Relaxed structures from a DFT study of these cases:
- the reaction Pb* + TMEDA(g) → Pb(TMEDA)* (TMEDA = tetramethylethylenediamine) at a top Pb atom (originally bonded to 7 F) on β-PbF2(111)
- the reaction Pb(TMEDA)* + 2 F* → Pb vacancy + PbF2(TMEDA)(g) (TMEDA = tetramethylethylenediamine) at a top Pb atom (originally bonded to 7 F) on β-PbF2(111)
- the reaction Pb* + 2 F* → Pb vacancy + PbF2(g) at a top Pb atom (originally bonded to 7 F) on β-PbF2(111)
- the reaction Pb* + 2 F* + TMEDA(g) → Pb vacancy + PbF2(TMEDA)(g) (TMEDA = tetramethylethylenediamine) at a top Pb atom (originally bonded to 7 F) on β-PbF2(111)
- the etch reaction PbF2(s) + TMEDA(g) → PbF2(TMEDA)(g) (TMEDA = tetramethylethylenediamine) of bulk PbF2 (Fm-3m)
- a top Pb atom (originally bonded to 7 F) carrying 1 TMEDA (TMEDA = tetramethylethylenediamine) on β-PbF2(111)

They can include metastable forms and reference structures, such as a clean host or a free molecule. Learned potentials proposed many of the starting structures, and made any amorphous part.

A slab (C6F54H16N2Pb27), relaxed in r2SCAN+rVV10 with the first 18 atoms held:
105
Lattice="12.4969 0 0 6.2484 10.8226 0 0 0 27.5" pbc="T T F"
F 4.166 0.001 6.001
F 8.331 0.001 6
F 12.496 0.004 6
F 2.083 3.609 6.001
F 6.249 3.609 6
F 10.413 3.61 6.001
F 4.167 7.217 6
F 8.331 7.219 6
F 12.497 7.216 6.001
Pb 4.162 2.405 6.655
Pb 8.329 2.406 6.654
Pb 12.493 2.402 6.655
Pb 6.244 6.012 6.654
Pb 10.411 6.012 6.655
Pb 14.575 6.012 6.655
Pb 8.329 9.618 6.656
Pb 12.495 9.621 6.655
Pb 16.66 9.619 6.654
F 6.249 1.202 7.547
F 8.336 4.811 7.548
F 2.078 1.205 7.554
F 10.418 1.205 7.557
F 4.164 4.815 7.55
F 12.497 4.813 7.551
F 6.244 8.422 7.558
F 10.416 8.417 7.55
F 14.58 8.415 7.554
F 4.18 2.394 9.098
F 8.31 2.413 9.101
F 12.491 2.415 9.111
F 6.263 5.986 9.104
F 10.412 6.013 9.104
F 14.568 6.008 9.11
F 8.354 9.622 9.106
F 12.48 9.634 9.1
F 16.645 9.634 9.113
Pb 2.071 1.19 10.022
Pb 6.236 1.207 9.996
Pb 10.436 1.196 10.029
Pb 4.17 4.826 10.011
Pb 8.332 4.808 10.009
Pb 12.495 4.813 10.02
Pb 6.233 8.431 10.037
Pb 10.416 8.425 10.013
Pb 14.587 8.405 10.016
F 12.486 0.012 10.809
F 16.65 7.215 10.765
F 8.317 0.001 10.947
F 6.264 3.605 10.946
F 10.426 3.625 10.948
F 14.567 3.608 10.929
F 8.354 7.202 10.936
F 12.476 7.207 10.944
F 10.42 10.816 10.945
F 2.14 1.209 12.514
F 6.234 1.214 12.515
F 10.387 1.245 12.522
F 4.176 4.75 12.501
F 8.352 4.798 12.515
F 12.525 4.823 12.516
F 6.324 8.433 12.511
F 10.416 8.438 12.52
F 14.516 8.403 12.508
Pb 8.287 0.018 13.343
Pb 4.15 0.008 13.408
Pb 2.098 3.595 13.365
Pb 6.247 3.597 13.378
Pb 10.406 3.613 13.376
Pb 8.344 7.225 13.366
Pb 12.489 7.221 13.391
Pb 16.627 7.198 13.45
Pb 6.244 10.806 13.493
F 16.634 9.602 13.86
F 6.281 6.032 14.018
F 4.182 2.399 14.146
F 8.337 2.409 14.112
F 12.55 2.412 14.055
F 10.417 6.012 14.074
F 12.494 9.623 14.107
F 14.595 6.008 14.169
F 8.321 9.636 14.215
H 6.027 8.278 15.723
H 10.401 1.335 15.945
H 16.379 9.86 16.002
H 4.01 5.237 16.139
H 5.686 5.812 16.106
H 11.996 2.046 16.223
N 4.233 7.32 16.184
N 18.193 10.774 16.283
C 11.32 1.251 16.531
C 4.703 5.979 16.541
H 14.771 6.735 16.525
C 5.273 8.313 16.52
H 14.984 8.48 16.488
H 1.354 0.678 16.724
C 17.234 9.733 16.661
C 15.434 7.546 16.823
H 7.467 9.748 16.766
C 6.954 10.674 17.018
H 5.781 8.014 17.451
H 11.063 1.372 17.595
H 4.755 5.859 17.633
H 16.896 9.901 17.698
H 15.515 7.561 17.921
H 6.792 10.723 18.107

A slab (C6F54H16N2Pb27), relaxed in r2SCAN+rVV10 with the first 18 atoms held:
105
Lattice="12.4969 0 0 6.2484 10.8226 0 0 0 27.5" pbc="T T F"
F 4.166 0.001 6.001
F 8.331 0.001 6
F 12.496 0.004 6
F 2.083 3.609 6.001
F 6.249 3.609 6
F 10.413 3.61 6.001
F 4.167 7.217 6
F 8.331 7.219 6
F 12.497 7.216 6.001
Pb 4.162 2.405 6.655
Pb 8.329 2.406 6.654
Pb 12.493 2.402 6.655
Pb 6.244 6.012 6.654
Pb 10.411 6.012 6.655
Pb 14.575 6.012 6.655
Pb 8.329 9.618 6.656
Pb 12.495 9.621 6.655
Pb 16.66 9.619 6.654
F 6.248 1.202 7.547
F 8.336 4.811 7.549
F 2.078 1.205 7.554
F 10.418 1.206 7.556
F 4.164 4.816 7.552
F 12.496 4.814 7.551
F 6.243 8.422 7.558
F 10.416 8.417 7.55
F 14.581 8.415 7.553
F 4.181 2.396 9.098
F 8.311 2.413 9.101
F 12.492 2.416 9.112
F 6.263 5.984 9.104
F 10.411 6.014 9.105
F 14.567 6.007 9.111
F 8.355 9.622 9.107
F 12.479 9.635 9.1
F 16.644 9.634 9.113
Pb 2.068 1.189 10.023
Pb 6.234 1.206 9.996
Pb 10.434 1.196 10.03
Pb 4.171 4.826 10.01
Pb 8.332 4.809 10.009
Pb 12.496 4.813 10.022
Pb 6.232 8.431 10.037
Pb 10.417 8.424 10.013
Pb 14.59 8.405 10.018
F 12.487 0.012 10.806
F 16.651 7.217 10.763
F 8.317 0.001 10.947
F 6.263 3.605 10.947
F 14.565 3.606 10.93
F 8.352 7.2 10.936
F 12.473 7.206 10.948
F 10.422 10.817 10.948
F 10.427 3.625 10.951
F 2.138 1.208 12.514
F 6.234 1.216 12.516
F 10.384 1.241 12.52
F 4.173 4.753 12.503
F 8.352 4.798 12.516
F 12.526 4.823 12.518
F 6.325 8.437 12.511
F 10.411 8.438 12.521
F 14.521 8.4 12.506
Pb 8.288 0.021 13.344
Pb 4.151 0.006 13.407
Pb 2.099 3.592 13.366
Pb 6.246 3.597 13.376
Pb 10.407 3.614 13.377
Pb 8.344 7.227 13.365
Pb 12.49 7.219 13.391
Pb 16.628 7.196 13.455
Pb 6.244 10.801 13.498
F 16.633 9.602 13.877
F 6.28 6.034 14.015
F 4.18 2.399 14.145
F 8.335 2.409 14.111
F 12.549 2.411 14.057
F 10.42 6.01 14.073
F 12.492 9.623 14.102
F 14.598 6.011 14.172
F 8.318 9.635 14.214
H 6.053 8.263 15.739
H 10.426 1.321 15.959
H 16.404 9.849 16.016
H 4.022 5.226 16.147
H 5.7 5.794 16.111
H 12.022 2.031 16.231
N 4.253 7.308 16.189
N 18.217 10.76 16.292
C 11.348 1.237 16.542
C 4.719 5.967 16.547
H 14.787 6.73 16.517
C 5.295 8.299 16.531
H 15.008 8.474 16.484
H 1.384 0.659 16.713
C 17.26 9.719 16.673
C 15.451 7.538 16.821
H 7.492 9.729 16.768
C 6.983 10.659 17.018
H 5.797 7.996 17.464
H 11.095 1.359 17.607
H 4.773 5.848 17.64
H 16.924 9.889 17.711
H 15.525 7.551 17.919
H 6.831 10.716 18.108

A slab (C6F54H16N2Pb27), relaxed in r2SCAN+rVV10 with the first 18 atoms held:
105
Lattice="12.4969 0 0 6.2484 10.8226 0 0 0 27.5" pbc="T T F"
F 4.166 0.001 6.001
F 8.331 0.001 6
F 12.496 0.004 6
F 2.083 3.609 6.001
F 6.249 3.609 6
F 10.413 3.61 6.001
F 4.167 7.217 6
F 8.331 7.219 6
F 12.497 7.216 6.001
Pb 4.162 2.405 6.655
Pb 8.329 2.406 6.654
Pb 12.493 2.402 6.655
Pb 6.244 6.012 6.654
Pb 10.411 6.012 6.655
Pb 14.575 6.012 6.655
Pb 8.329 9.618 6.656
Pb 12.495 9.621 6.655
Pb 16.66 9.619 6.654
F 2.08 1.207 7.55
F 6.25 1.205 7.547
F 10.414 1.209 7.549
F 8.334 4.81 7.549
F 10.413 8.416 7.548
F 4.166 4.817 7.554
F 12.493 4.811 7.551
F 6.243 8.417 7.554
F 14.585 8.416 7.553
F 4.163 2.383 9.102
F 8.326 2.405 9.108
F 12.498 2.403 9.11
F 6.269 6 9.111
F 10.412 6.016 9.109
F 14.554 6 9.112
F 8.349 9.634 9.102
F 12.474 9.634 9.1
F 16.66 9.649 9.112
Pb 2.083 1.201 10.014
Pb 6.24 1.202 10.009
Pb 10.412 1.205 10.021
Pb 4.164 4.829 10.019
Pb 8.33 4.811 10.019
Pb 12.494 4.811 10.023
Pb 6.23 8.412 10.026
Pb 10.413 8.423 10.012
Pb 14.594 8.409 10.022
F 16.661 7.218 10.697
F 4.163 0 10.944
F 8.332 0.014 10.933
F 12.49 0.016 10.941
F 6.259 3.605 10.935
F 14.564 3.601 10.94
F 8.34 7.205 10.935
F 12.48 7.207 10.938
F 10.414 3.613 10.957
F 2.084 1.195 12.513
F 6.233 1.201 12.504
F 10.408 1.202 12.508
F 4.159 4.763 12.498
F 8.316 4.82 12.508
F 12.516 4.827 12.512
F 6.295 8.443 12.506
F 10.407 8.418 12.511
F 14.526 8.436 12.502
Pb 0.009 0.005 13.385
Pb 4.166 0.004 13.401
Pb 8.314 0.005 13.37
Pb 2.087 3.601 13.378
Pb 6.24 3.601 13.374
Pb 10.41 3.606 13.388
Pb 8.341 7.22 13.374
Pb 12.491 7.223 13.381
Pb 16.658 7.216 13.492
F 8.328 2.408 14.047
F 12.495 2.409 14.03
F 16.642 9.63 14.042
F 4.163 2.397 14.087
F 6.238 6.009 14.1
F 10.411 6.018 14.051
F 14.595 6.019 14.14
F 8.334 9.621 14.113
F 12.484 9.622 14.101
H 6.245 7.601 15.896
H 5.298 9.091 16.047
N 16.708 7.326 16.117
H 14.63 7.455 16.12
H 15.482 9.017 16.148
H 3.395 5.408 16.182
H 5.171 5.475 16.254
C 5.43 8.081 16.443
H 7.848 9.113 16.433
C 15.479 7.999 16.537
C 4.249 5.945 16.598
C 7.967 9.089 17.515
H 15.365 8.031 17.628
H 4.199 5.887 17.693
H 8.454 8.136 17.798
H 8.638 9.904 17.787
C 5.771 8.182 17.928
N 6.693 9.277 18.192
H 6.184 7.221 18.293
H 4.861 8.378 18.502
C 6.898 9.423 19.621
H 7.558 10.27 19.812
H 7.353 8.524 20.078
H 5.945 9.611 20.117

A slab (C6F54H16N2Pb27), relaxed in r2SCAN+rVV10 with the first 18 atoms held:
105
Lattice="12.4969 0 0 6.2484 10.8226 0 0 0 27.5" pbc="T T F"
F 4.166 0.001 6.001
F 8.331 0.001 6
F 12.496 0.004 6
F 2.083 3.609 6.001
F 6.249 3.609 6
F 10.413 3.61 6.001
F 4.167 7.217 6
F 8.331 7.219 6
F 12.497 7.216 6.001
Pb 4.162 2.405 6.655
Pb 8.329 2.406 6.654
Pb 12.493 2.402 6.655
Pb 6.244 6.012 6.654
Pb 10.411 6.012 6.655
Pb 14.575 6.012 6.655
Pb 8.329 9.618 6.656
Pb 12.495 9.621 6.655
Pb 16.66 9.619 6.654
F 12.494 4.809 7.549
F 10.411 8.42 7.547
F 2.079 1.205 7.551
F 6.25 1.207 7.554
F 10.415 1.204 7.551
F 4.171 4.815 7.559
F 8.329 4.807 7.556
F 6.244 8.421 7.553
F 14.585 8.418 7.55
F 4.153 2.385 9.106
F 8.339 2.403 9.111
F 12.496 2.407 9.104
F 6.266 6.022 9.115
F 10.426 6.025 9.101
F 14.545 6.013 9.106
F 8.35 9.629 9.1
F 12.477 9.611 9.097
F 16.66 9.632 9.11
Pb 2.084 1.198 10.013
Pb 6.24 1.223 10.024
Pb 10.413 1.201 10.022
Pb 4.182 4.816 10.038
Pb 8.312 4.795 10.031
Pb 12.491 4.809 10.011
Pb 6.229 8.416 10.019
Pb 10.421 8.429 9.997
Pb 14.587 8.405 10.012
F 6.26 3.609 10.806
F 16.666 7.224 10.767
F 8.334 0.011 10.931
F 12.497 0.025 10.944
F 14.551 3.597 10.936
F 8.336 7.227 10.946
F 12.483 7.202 10.948
F 10.401 10.817 10.946
F 10.419 3.586 10.95
F 2.097 1.195 12.521
F 6.222 1.151 12.515
F 10.407 1.172 12.518
F 4.141 4.732 12.512
F 8.377 4.819 12.522
F 12.471 4.796 12.518
F 10.428 8.425 12.517
F 14.522 8.439 12.503
F 6.258 8.48 12.506
Pb 8.366 7.239 13.344
Pb 0.003 0.004 13.392
Pb 4.174 0.006 13.41
Pb 2.082 3.589 13.368
Pb 10.418 3.609 13.379
Pb 12.485 7.22 13.378
Pb 14.555 10.816 13.368
Pb 6.225 3.621 13.503
Pb 16.66 7.257 13.455
F 6.243 6.049 13.877
F 14.577 5.975 14.012
F 8.306 2.355 14.059
F 12.488 2.402 14.076
F 10.408 6.008 14.11
F 8.333 9.625 14.105
F 12.48 9.609 14.145
F 4.182 2.409 14.218
F 16.648 9.608 14.17
H 4.134 5.067 15.736
H 8.429 4.763 15.943
H 6.577 6.138 16.022
H 14.667 6.596 16.107
H 15.006 8.336 16.142
H 8.257 3.025 16.219
N 4.201 7.101 16.193
N 6.465 4.11 16.289
C 7.904 4.005 16.531
C 4.541 5.703 16.532
C 15.301 7.364 16.544
H 6.078 8.032 16.507
H 17.17 9.09 16.536
H 6.148 2.092 16.718
C 6.038 5.457 16.675
H 4.696 3.082 16.782
C 5.043 8.11 16.836
C 5.757 3.064 17.023
H 4.026 5.416 17.463
H 8.142 4.166 17.594
H 15.166 7.377 17.636
H 6.35 5.66 17.714
H 5.008 8.034 17.934
H 5.891 3.17 18.111

A molecule (C6F2H16N2Pb), relaxed in r2SCAN+rVV10:
27
C6F2H16N2Pb
Pb 1.046 -1.929 0.555
F 2.522 -2.383 -0.899
F -0.536 -2.522 -0.683
N -1.078 -0.168 1.188
C -0.851 0.636 2.38
C -2.264 -1.003 1.354
C -1.182 0.641 -0.023
C 0.16 1.205 -0.455
N 1.106 0.161 -0.876
C 0.8 -0.318 -2.235
C 2.485 0.663 -0.839
H -0.754 -0.021 3.244
H 0.071 1.212 2.293
H -1.68 1.337 2.569
H -2.358 -1.659 0.49
H -3.176 -0.397 1.469
H -2.15 -1.619 2.247
H -1.894 1.473 0.113
H -1.579 -0.004 -0.808
H 0.008 1.922 -1.275
H 0.617 1.761 0.366
H 1.505 -1.109 -2.483
H -0.201 -0.742 -2.264
H 0.885 0.51 -2.951
H 3.153 -0.145 -1.135
H 2.611 1.517 -1.517
H 2.734 0.982 0.175

A molecule (C6F2H16N2Pb), relaxed in r2SCAN+rVV10:
27
C6F2H16N2Pb
Pb -0.892 -1.878 -0.453
F 0.8 -1.558 -1.84
F -1.999 -0.97 1.23
N 0.935 -0.855 0.918
C 0.612 -0.767 2.347
C 2.193 -1.595 0.733
C 1.062 0.488 0.309
C -0.274 1.174 0.092
N -1.076 0.56 -0.989
C -2.471 1.009 -0.875
C -0.544 0.908 -2.313
H 0.525 -1.775 2.754
H 1.408 -0.235 2.883
H -0.348 -0.28 2.483
H 2.101 -2.578 1.196
H 3.025 -1.064 1.213
H 2.375 -1.71 -0.333
H 1.578 0.355 -0.641
H 1.688 1.119 0.956
H -0.098 2.233 -0.147
H -0.876 1.123 0.998
H -3.056 0.567 -1.683
H -2.865 0.677 0.083
H -2.533 2.101 -0.962
H -0.564 1.996 -2.455
H 0.46 0.513 -2.427
H -1.165 0.442 -3.078
